Calculations on a P-for-Se substitution (site 3 of 4) in TaMo3Se8 (Pmm2) (substituted fraction x = 1/16) with r2SCAN+D3(BJ) (remark: doubtful: the cells may differ in a second way, such as a distortion that only some of them made, so their differences needn't come from the stated change) yield a substitution energy E_sub of 1.31 eV.
Calculations on the Ba2Au(100) surface (I4/mcm) (d_slab = 11.8 Å) with HSEsol yield a mean density of states in a window of roughly ±0.2 eV centred on E_F of 0.663 states/eV per atom.
Calculations on Fe5Ga (Cmmm) with GGA-PBEsol yield a mean density of states in a window of roughly ±0.2 eV centred on E_F of 0.877 states/eV per atom, a spin polarization P close to the Fermi level of -11.35 %, a G_H of 76.72 GPa, a Young's modulus (Voigt–Reuss–Hill average) of 201.9 GPa, a largest on-site spin moment of 2.328 μ_B and an isotropic Poisson ratio (VRH) of 0.316.
Calculations on the Sc3RuPt2(110) surface (P4/mmm) (d_slab = 9.3 Å) with GGA-PBEsol yield a computed band gap of 0.00 eV.
Calculations on L12 AuCu3 (Pm-3m) with rMS-RPBEl yield a mean density of states in a window of roughly ±0.4 eV centred on E_F of 0.296 states/eV per atom.
With GGA-PBEsol, we obtain for Mn4ZnN3 (P63/mmc) a mean density of states in a window of roughly ±0.4 eV centred on E_F of 0.608 states/eV per atom, a spin polarization P close to the Fermi level of -20.54 % and a largest on-site spin moment of 2.251 μ_B.
With vdW-DF-cx, we obtain for the neutral B vacancy (site 1 of 2) in In2B2PAs3 (Cm) (32 atoms per supercell) a computed ε(lowest unoccupied) − ε(highest occupied) of 0.000 eV.
Calculations on Bi substituting for Te (site 1 of 2) in Zn8S3Se3Te2 (P3m1) (1 in 6) with SevenNet-l3i5 (machine-learned potential) yield a substitution energy E_sub of 1.62 eV.